Calculated properties

| compound | symmetry | method | volume [Å³/atom] |
|---|---|---|---|
| monoclinic dicobalt triselenide | P21/m, no. 11 | PET-OMat-S (machine-learned potential) | 17.4 |
| trigonal ordered MoSe1.5Te0.5 | P3m1, no. 156 | rev-vdW-DF2 | 21.6 |